Calculated properties

Formula; Space group; Case; Method; Remark; Result
RhSn₂; Cmce; structure optimized with r2SCAN, axes chosen so that a > c > b; r2SCAN + spin-orbit coupling; -; "(ρ₀λ)_a, constant mean free path 74.9 ×10⁻¹⁶ Ω m²; resistivity–mean free path product for transport along b, constant-λ approximation 16.9 ×10⁻¹⁶ Ω m²; ρ₀λ product along c (constant mean free path approximation) 16.8 ×10⁻¹⁶ Ω m²; ρλ (constant λ, from direction-averaged σ) 22.7 ×10⁻¹⁶ Ω m²"
bare α-Al₂O₃(0001) slab; -; ordered monolayer of the thiol C11H24S (R-SH → RS* + H*, R = undecyl, H* on a surface anion), areal density 5.11 nm⁻², 1-molecule supercell; optB88-vdW on rev-vdW-DF2 geometries; "this kind of calculation missed its lab check; such changes were mostly too negative"; work function shift ΔΦ on coating (vacuum-level step, excluding band bending) 0.53 eV
ionizing collision of an electron with a free AlHBr₂ molecule producing AlBr₂ + H⁺ + 2e; -; -; CCSD(T)//ωB97X-D3(BJ); not checked against measurements; minimum energy thermochemically required for the reaction at 0 K 17.12 eV
amorphous In-Ga-Zn oxide (In:Ga:Zn = 4:2:3); -; "O atom (bonded to 2 In and 2 Ga; to 2 In and 1 Ga without the defect; 3.29 Å from the defect) at interstitial H (charge -1; as a hydroxyl; nearest metals Ga at 2.4 Å, Zn at 2.6 Å, Zn at 2.8 Å, In at 2.9 Å and Ga at 3.0 Å)"; r²SCAN; "such values missed their lab check; a learned potential made the glass; metals trap two of the electrons, and in HSE06 such forms are almost never as stable as charge +1"; "¹⁷O quadrupolar coupling constant C_Q -2.19 MHz; η_Q 0.82"
amorphous HfSiO4; -; reaction Si-O + H2 → Si-H + H-O of one molecule with one Si-O bond, at one 1.59 Å bond picked for a low transition state, with the attacked Si bonded to 4 O, and the leaving O to 1 Si and 1 Hf at an angle of 103° to the bond; r2SCAN on r2SCAN+rVV10 geometries; "barely checked against measurements; a learned potential made the glass; probably about 0.2 eV too low, to judge by coupled cluster on molecules; the search is unsure in glasses with a metal; the attacked bond doesn't fully break"; "transition-state energy relative to the gas-phase molecule and pristine glass 1.69 eV; transition-state energy above the molecule's lowest state beside the bond 1.57 eV"
diamond cubic elemental silicon; Fd3̄m; K at an interstitial site (Kᵢ), q = +1, defect density 1×10²⁰ cm⁻³, without phonon-carrier scattering; PBEsol (partly with r2SCAN force constants) + T-matrix and Boltzmann transport; the same calculation in r2SCAN missed its lab check on dopants that give free carriers; "average phonon-defect scattering rate at 1 THz due to force-constant changes only 0.060 ns⁻¹; average phonon-defect scattering rate at 1.5 THz due to force-constant changes only 0.32 ns⁻¹; average phonon-defect scattering rate at 2 THz due to force-constant changes only 1.1 ns⁻¹; average phonon-defect scattering rate at 3 THz due to force-constant changes only 23 ns⁻¹; average phonon-defect scattering rate at 4 THz due to force-constant changes only 85 ns⁻¹; average phonon-defect scattering rate at 6 THz due to force-constant changes only 190 ns⁻¹"
gas-phase reaction Re(CF3)(CO)5 → Re(CO)5 + CF3; -; -; a collision-limit estimate on r2SCAN-D4//PBE0-D3(BJ); not checked against measurements; "upper-limit estimate of log10(k_∞ / s⁻¹) at T = 200 °C -8.8; upper-limit estimate of log10(k_∞ / s⁻¹) at T = 300 °C -4.0; upper-limit estimate of log10(k_∞ / s⁻¹) at T = 400 °C -0.6"
isolated neutral H–In atom pair; -; lowest-energy state found, zero impact parameter, as a function of c.m. collision energy; scalar-relativistic Hartree-Fock; not checked against measurements; "internuclear separation at closest approach for E = 1000 eV 0.1994 Å; internuclear separation at closest approach for E = 3000 eV 0.1067 Å"
a-In–Ga–Zn–O with cation ratio In:Ga:Zn = 5:1:3; -; "Zn atom (bonded to 4 O; 3.84 Å from the defect) at an O vacancy (charge 0; the missing O was bonded to 2 In and 2 Zn; nearest metals Zn at 1.7 Å, Zn at 1.8 Å, In at 2.4 Å, In at 2.7 Å and Zn at 2.7 Å)"; LAK on r2SCAN geometries; "such values missed their lab check; a learned potential made the glass"; ⁶⁷Zn quadrupolar coupling constant C_Q -30.3 MHz
a-In–Ga–Zn–O with cation ratio In:Ga:Zn = 10:1:1; -; In atom (bonded to 5 O at 2.06 to 2.17 Å), pristine structure from quench run 1; r2SCAN with semicore states; "such values missed their lab check, which had only other elements; a learned potential made the glass"; quadrupole coupling constant C_Q of ¹¹⁵In -172 MHz
titanium monosilicide (TiSi); Pnma; one H atom captured by the Si monovacancy, H coordinated by 3 Ti; r²SCAN; not checked against measurements; "ZPE-uncorrected E_bind(H_i–vacancy) with attraction taken as positive 1.17 eV; E_bind(H_i–vacancy) incl. ZPE (attraction positive) 1.16 eV"
SiO2 on Si(001) (model 4); -; "O atom (bonded to 2 Si at 1.63 to 1.64 Å with an angle of 138°; 3.4 Å from the defect's centre; 0.1 Å into the Si from the interface) at a Si dangling bond (backed by three Si, a centre of the Pb family) (charge -1; 1.1 Å into the Si from the interface) in a stack"; HSE06 ΔSCF; "atoms' shifts narrowly missed their lab check; one small model of the interface; includes this model's interface dipole"; O 1s core-electron binding energy shift (ΔCEBE), zeroed at the interior average of the amorphous SiO₂ film without the defect -1.81 eV